compound  symmetry  method  result
Ga₂In₅Sr  Immm  r²SCAN  imaginary part of the dielectric constant due to interband transitions at 0.5 eV 85; imaginary part of the dielectric constant due to interband transitions at 0.75 eV 65; imaginary part of the dielectric constant due to interband transitions at 1 eV 58; imaginary part of the dielectric constant due to interband transitions at 1.25 eV 46; imaginary part of the dielectric constant due to interband transitions at 1.5 eV 46; imaginary part of the dielectric constant due to interband transitions at 2 eV 34
In₄Au₄Ba  P4₂/nmc  r²SCAN  imaginary part of the dielectric constant due to interband transitions at 0.5 eV 109; imaginary part of the dielectric constant due to interband transitions at 0.75 eV 66; imaginary part of the dielectric constant due to interband transitions at 1 eV 36; imaginary part of the dielectric constant due to interband transitions at 1.25 eV 25; imaginary part of the dielectric constant due to interband transitions at 1.5 eV 20; imaginary part of the dielectric constant due to interband transitions at 2 eV 19
Zn₂Cu₅Ni  P4/mmm  r²SCAN  imaginary part of the dielectric constant due to interband transitions at 3 eV 6.5; imaginary part of the dielectric constant due to interband transitions at 5 eV 7.5
Ti₂GeN  R-3m  r²SCAN  imaginary part of the dielectric constant due to interband transitions at 0.5 eV 79; imaginary part of the dielectric constant due to interband transitions at 0.75 eV 54; imaginary part of the dielectric constant due to interband transitions at 1 eV 32; imaginary part of the dielectric constant due to interband transitions at 1.25 eV 24; imaginary part of the dielectric constant due to interband transitions at 1.5 eV 17; imaginary part of the dielectric constant due to interband transitions at 2 eV 20
Al₄W₂Ca  I4/mmm  r²SCAN  imaginary part of the dielectric constant due to interband transitions at 0.5 eV 24; imaginary part of the dielectric constant due to interband transitions at 0.75 eV 35; imaginary part of the dielectric constant due to interband transitions at 1 eV 34; imaginary part of the dielectric constant due to interband transitions at 1.25 eV 22; imaginary part of the dielectric constant due to interband transitions at 1.5 eV 18; imaginary part of the dielectric constant due to interband transitions at 2 eV 15
Hf3GeCN  P-3m1  r²SCAN  imaginary part of the dielectric constant due to interband transitions at 0.5 eV 61; imaginary part of the dielectric constant due to interband transitions at 0.75 eV 52; imaginary part of the dielectric constant due to interband transitions at 1 eV 40; imaginary part of the dielectric constant due to interband transitions at 1.25 eV 34; imaginary part of the dielectric constant due to interband transitions at 1.5 eV 31; imaginary part of the dielectric constant due to interband transitions at 2 eV 21
AlZrB₄  P6/mmm  r²SCAN  imaginary part of the dielectric constant due to interband transitions at 0.5 eV 11; imaginary part of the dielectric constant due to interband transitions at 0.75 eV 10; imaginary part of the dielectric constant due to interband transitions at 1 eV 12; imaginary part of the dielectric constant due to interband transitions at 1.25 eV 16; imaginary part of the dielectric constant due to interband transitions at 1.5 eV 20; imaginary part of the dielectric constant due to interband transitions at 2 eV 12
Fe₂Lu  P6₃/mmc  r²SCAN  imaginary part of the dielectric constant due to interband transitions at 0.5 eV 56; imaginary part of the dielectric constant due to interband transitions at 0.75 eV 51; imaginary part of the dielectric constant due to interband transitions at 1 eV 40; imaginary part of the dielectric constant due to interband transitions at 1.25 eV 24; imaginary part of the dielectric constant due to interband transitions at 1.5 eV 23; imaginary part of the dielectric constant due to interband transitions at 2 eV 22
Rh₄NbMg₃  Pmmm  r²SCAN  imaginary part of the dielectric constant due to interband transitions at 0.5 eV 44; imaginary part of the dielectric constant due to interband transitions at 0.75 eV 45; imaginary part of the dielectric constant due to interband transitions at 1 eV 33; imaginary part of the dielectric constant due to interband transitions at 1.25 eV 29; imaginary part of the dielectric constant due to interband transitions at 1.5 eV 30; imaginary part of the dielectric constant due to interband transitions at 2 eV 24
Mn₂Ta₃  P4/mmm  r²SCAN  imaginary part of the dielectric constant due to interband transitions at 3 eV 26; imaginary part of the dielectric constant due to interband transitions at 5 eV 15
LaGeSi  Immm  r²SCAN  imaginary part of the dielectric constant due to interband transitions at 3 eV 12; imaginary part of the dielectric constant due to interband transitions at 5 eV 7.9
GaIrRhY₂  Imm2  r²SCAN  imaginary part of the dielectric constant due to interband transitions at 0.5 eV 66; imaginary part of the dielectric constant due to interband transitions at 0.75 eV 44; imaginary part of the dielectric constant due to interband transitions at 1 eV 27; imaginary part of the dielectric constant due to interband transitions at 1.25 eV 19; imaginary part of the dielectric constant due to interband transitions at 1.5 eV 19; imaginary part of the dielectric constant due to interband transitions at 2 eV 12
CoNiRh  Imm2  r²SCAN  imaginary part of the dielectric constant due to interband transitions at 0.5 eV 103; imaginary part of the dielectric constant due to interband transitions at 0.75 eV 73; imaginary part of the dielectric constant due to interband transitions at 1 eV 56; imaginary part of the dielectric constant due to interband transitions at 1.25 eV 47; imaginary part of the dielectric constant due to interband transitions at 1.5 eV 38; imaginary part of the dielectric constant due to interband transitions at 2 eV 27
Cu₂Sr₃As₄  C2/m  r²SCAN  imaginary part of the dielectric constant due to interband transitions at 3 eV 11; imaginary part of the dielectric constant due to interband transitions at 5 eV 6.0
AlGa₂Sc  P4/mmm  r²SCAN  imaginary part of the dielectric constant due to interband transitions at 3 eV 15; imaginary part of the dielectric constant due to interband transitions at 5 eV 11
Pd5As  C2/m  r²SCAN  imaginary part of the dielectric constant due to interband transitions at 3 eV 11; imaginary part of the dielectric constant due to interband transitions at 5 eV 6.3
Sn₃Ca₄Sr₃N₂  Cmmm  r²SCAN  imaginary part of the dielectric constant due to interband transitions at 0.5 eV 8.9; imaginary part of the dielectric constant due to interband transitions at 0.75 eV 4.1; imaginary part of the dielectric constant due to interband transitions at 1 eV 5.0; imaginary part of the dielectric constant due to interband transitions at 1.25 eV 7.1; imaginary part of the dielectric constant due to interband transitions at 1.5 eV 11; imaginary part of the dielectric constant due to interband transitions at 2 eV 14
GaTi₄C₂P  P-6m2  r²SCAN  imaginary part of the dielectric constant due to interband transitions at 0.5 eV 33; imaginary part of the dielectric constant due to interband transitions at 0.75 eV 19; imaginary part of the dielectric constant due to interband transitions at 1 eV 16; imaginary part of the dielectric constant due to interband transitions at 1.25 eV 23; imaginary part of the dielectric constant due to interband transitions at 1.5 eV 22; imaginary part of the dielectric constant due to interband transitions at 2 eV 18
Ir₃ScSi₇  R-3c  r²SCAN  imaginary part of the dielectric constant due to interband transitions at 0.5 eV 1.3; imaginary part of the dielectric constant due to interband transitions at 0.75 eV 5.1; imaginary part of the dielectric constant due to interband transitions at 1 eV 6.6; imaginary part of the dielectric constant due to interband transitions at 1.25 eV 9.9; imaginary part of the dielectric constant due to interband transitions at 1.5 eV 14; imaginary part of the dielectric constant due to interband transitions at 2 eV 14
Ni₆BaAs₂  P4/mmm  r²SCAN  imaginary part of the dielectric constant due to interband transitions at 0.5 eV 60; imaginary part of the dielectric constant due to interband transitions at 0.75 eV 54; imaginary part of the dielectric constant due to interband transitions at 1 eV 39; imaginary part of the dielectric constant due to interband transitions at 1.25 eV 25; imaginary part of the dielectric constant due to interband transitions at 1.5 eV 21; imaginary part of the dielectric constant due to interband transitions at 2 eV 15
BaZr4Se8  R-3m  r2SCAN+rVV10  imaginary part of the dielectric constant due to interband transitions at 0.5 eV 2.4; imaginary part of the dielectric constant due to interband transitions at 0.75 eV 0.45; imaginary part of the dielectric constant due to interband transitions at 1 eV 0.11; imaginary part of the dielectric constant due to interband transitions at 1.25 eV 0.04; imaginary part of the dielectric constant due to interband transitions at 1.5 eV 0.11; imaginary part of the dielectric constant due to interband transitions at 2 eV 5.3
AuGeTe  P21/c  r2SCAN+rVV10  imaginary part of the dielectric constant due to interband transitions at 3 eV 19; imaginary part of the dielectric constant due to interband transitions at 5 eV 6.4
Zn₂Au₆Ni  C2/m  r²SCAN  imaginary part of the dielectric constant due to interband transitions at 0.5 eV 114; imaginary part of the dielectric constant due to interband transitions at 0.75 eV 51; imaginary part of the dielectric constant due to interband transitions at 1 eV 34; imaginary part of the dielectric constant due to interband transitions at 1.25 eV 28; imaginary part of the dielectric constant due to interband transitions at 1.5 eV 24; imaginary part of the dielectric constant due to interband transitions at 2 eV 13
ZnMg₆Sb  Amm2  r²SCAN  imaginary part of the dielectric constant due to interband transitions at 3 eV 8.1; imaginary part of the dielectric constant due to interband transitions at 5 eV 1.7